Calculated properties

Task: estimate the r²SCAN+rVV10 result for silver incorporated on the manganese sublattice in beta-Mn$_3$Al$_9$Si (1 in 6).
Answer: substitution energy E$_{sub}$ 2.08 eV

Task: estimate the HSE06 result for Ag substituting for Au in AuCoS2 (space group P2/c) (1 in 8).
Answer: substitution energy E$_{sub}$ -0.16 eV

Task: estimate the r²SCAN+SOC result for Li substituting for Cu (next to 3 Cu and 3 Si) in Ca2Cu4SiGe (space group P-3m1) (1 in 16) (remark: doubtful: it includes the strain energy of another functional's geometry).
Answer: substitution energy E$_{sub}$ 0.06 eV

Q: What does PBEsol give for Cd substituting for Ag in Ca4Ag2ZnGa (space group R-3m) (1 in 8)?
A: The substitution energy E$_{sub}$ is -0.20 eV.

Task: estimate the HSE06 result for tin incorporated on the magnesium sublattice (next to 2 Ca and 10 Mg) in CaMg$_{14}$Hf (space group P$\bar{6}$m2, No. 187) (1 in 28) (remark: doubtful: it includes the strain energy of another functional's geometry).
Answer: substitution energy E$_{sub}$ -0.89 eV

Q: What does SOGGA11 give for phosphorus incorporated on the nitrogen sublattice in YZr$_4$N$_4$ (space group I4/m, No. 87) (1 in 16) (remark: doubtful: it includes the strain energy of another functional's geometry)?
A: The substitution energy E$_{sub}$ is 2.08 eV.

Task: estimate the WC result for copper incorporated on the platinum sublattice in ZrPtSi (space group P6$_3$mc, No. 186) (1 in 12) (remark: doubtful: it includes the strain energy of another functional's geometry).
Answer: substitution energy E$_{sub}$ 1.61 eV

Task: estimate the MACE-MPA-0 (machine-learned potential) result for cobalt incorporated on the nickel sublattice (site 1 of 4) in Ti$_4$Ni$_4$Ge$_3$Si$_5$ (space group Pm, No. 6) (1 in 8).
Answer: substitution energy E$_{sub}$ 0.07 eV

Task: estimate the HSE06 result for gallium incorporated on the zinc sublattice in CsRb$_3$Zn$_2$Sn$_2$ (space group Pm, No. 6) (1 in 8) (remark: doubtful: it includes the strain energy of another functional's geometry).
Answer: substitution energy E$_{sub}$ 0.35 eV

Task: estimate the vdW-DF2 result for sulfur incorporated on the chlorine sublattice in Rb$_2$GeCl$_4$Br$_2$ (space group I4/mmm, No. 139) (1 in 16) (remark: doubtful: it includes the strain energy of another functional's geometry).
Answer: substitution energy E$_{sub}$ 2.00 eV

Task: estimate the optB86b-vdW result for Bi substituting for Pt in L12 TiPt3 (space group Pm-3m) (1 in 24) (remark: doubtful: it includes the strain energy of another functional's geometry).
Answer: substitution energy E$_{sub}$ 3.58 eV

Task: estimate the AM05 result for cadmium incorporated on the sodium sublattice in NaInGe (space group F$\bar{4}$3m, No. 216) (1 in 8) (remark: doubtful: it includes the strain energy of another functional's geometry).
Answer: substitution energy E$_{sub}$ 0.76 eV

Q: What does WC give for aluminum incorporated on the zinc sublattice in Sc$_2$TiZnN (space group P2/m, No. 10) (1 in 6) (remark: doubtful: it includes the strain energy of another functional's geometry)?
A: The substitution energy E$_{sub}$ is -0.55 eV.

Q: What does r²SCAN give for selenium incorporated on the copper sublattice (site 2 of 2) in kesterite copper zinc germanium sulfide (1 in 8) (remark: doubtful: the cells may differ in a second way, such as a distortion that only some of them made, so their differences needn't come from the stated change)?
A: The substitution energy E$_{sub}$ is 3.01 eV.

Q: What does MACE-MPA-0 (machine-learned potential) give for germanium incorporated on the tin sublattice in CaSnS$_2$ (space group P4/nmm, No. 129) (1 in 8)?
A: The substitution energy E$_{sub}$ is 0.45 eV.

Q: What does MACE-MPA-0 (machine-learned potential) give for P substituting for S (site 3 of 4) in HgZn3S4 (space group Pm) (1 in 16)?
A: The substitution energy E$_{sub}$ is 1.40 eV.

Task: estimate the r²SCAN result for germanium incorporated on the tin sublattice in Mg$_3$RuPd$_2$Sn$_3$ (space group P$\bar{6}$2m, No. 189) (1 in 9).
Answer: substitution energy E$_{sub}$ 0.04 eV

Q: What does PET-OMAD-S (machine-learned potential) give for lead incorporated on the indium sublattice (site 4 of 6) in In$_2$PSb (space group Pm, No. 6) (1 in 12)?
A: The substitution energy E$_{sub}$ is 1.02 eV.

Q: What does MACE-MPA-0 (machine-learned potential) give for Fe substituting for Ru in Sc4RuPd3 (space group P4/mmm) (1 in 4)?
A: The substitution energy E$_{sub}$ is 1.25 eV.

Q: What does HSE06 give for bromine incorporated on the phosphorus sublattice (site 2 of 5) in beryllium diphosphide (BeP$_2$) (space group C2/c, No. 15) (1 in 32) (remark: doubtful: it includes the strain energy of another functional's geometry)?
A: The substitution energy E$_{sub}$ is 2.50 eV.

Q: What does r²SCAN give for beryllium incorporated on the gold sublattice in δ-AuSn (1 in 16)?
A: The substitution energy E$_{sub}$ is 0.93 eV.

Task: estimate the PBEsol result for Sb substituting for Se in CuIn5S4Se4 (space group P-42m) (1 in 8).
Answer: substitution energy E$_{sub}$ 1.58 eV

Task: estimate the PBEsol result for platinum incorporated on the palladium sublattice in LaYPd$_2$ (space group P4/mmm, No. 123) (1 in 16).
Answer: substitution energy E$_{sub}$ -0.66 eV

Task: estimate the PBEsol result for antimony incorporated on the silicon sublattice (next to 3 Ru, 4 Sc and 2 Ti) in Sc$_2$TiRu$_3$Si$_3$ (space group Cm, No. 8) (1 in 9) (remark: doubtful: it relaxed to a cell whose proportions differ from the given one's by over 8%).
Answer: substitution energy E$_{sub}$ 1.00 eV

Q: What does r²SCAN+rVV10 give for silver incorporated on the rhodium sublattice in Ca$_2$RhNiGe$_2$ (space group P$\bar{4}$m2, No. 115) (1 in 4) (remark: doubtful: it includes the strain energy of another functional's geometry)?
A: The substitution energy E$_{sub}$ is 1.28 eV.

Task: estimate the r²SCAN+rVV10 result for Re substituting for In in In2Si2O7 (space group Fd-3m) (1 in 8).
Answer: substitution energy E$_{sub}$ 3.64 eV

Q: What does PBEsol give for tin incorporated on the chromium sublattice in Tl$_2$Cr$_2$PbO$_8$ (space group R$\bar{3}$m, No. 166) (1 in 4)?
A: The substitution energy E$_{sub}$ is 5.36 eV.

Task: estimate the vdW-DF-cx result for gold incorporated on the iridium sublattice (site 1 of 2) in Ti$_6$Ir$_7$Al$_{16}$ (space group Fm$\bar{3}$m, No. 225) (1 in 7) (remark: doubtful: it includes the strain energy of another functional's geometry).
Answer: substitution energy E$_{sub}$ 0.80 eV

Q: What does AM05 give for Rh substituting for Ir (site 2 of 3) in W2Ir5Pt (space group Amm2) (1 in 20) (remark: doubtful: it includes the strain energy of another functional's geometry)?
A: The substitution energy E$_{sub}$ is -0.04 eV.

Q: What does MS1 give for scandium incorporated on the calcium sublattice (next to 4 As and 6 Pt) in CaPtAs (space group Pmc2$_1$, No. 26) (1 in 8) (remark: doubtful: it includes the strain energy of another functional's geometry)?
A: The substitution energy E$_{sub}$ is -0.03 eV.

Task: estimate the OFR2 result for Cu substituting for Al (site 1 of 2) in D022 TiAl3 (space group I4/mmm) (1 in 27) (remark: doubtful: it includes the strain energy of another functional's geometry).
Answer: substitution energy E$_{sub}$ 1.09 eV

Q: What does r²SCAN+rVV10 give for germanium incorporated on the cadmium sublattice in rock salt cadmium oxide (1 in 16)?
A: The substitution energy E$_{sub}$ is 0.45 eV.